Calculated properties

Task: estimate the r2SCAN+D3(BJ)-ATM result for a neutral copper-site vacancy (16-fold site) in Cu₅Sc (F-43m) (Cu-rich limit, 48-atom supercell) (remark: doubtful: a label or description may not fit the structure that was computed).
Answer: defect formation energy 1.41 eV

Task: estimate the r²SCAN result for a sheet of Sn₃TaSSe₇ (Pm) (layer count 1) (remark: doubtful: it includes the strain energy of another functional's geometry).
Answer: formation energy from the elements -0.53 eV/atom

Task: estimate the PBE0 result for SnSb4Se7 (P-3m1) (remark: doubtful).
Answer: theoretical maximum gap around the Fermi energy 0.835 eV and theoretical HOMO-LUMO gap 0.835 eV

Q: What does HSE give for the Ga₅Ba (11-20) surface (P6/mmm) (9.1 Å slab)?
A: The theoretical bandgap is 0.00 eV.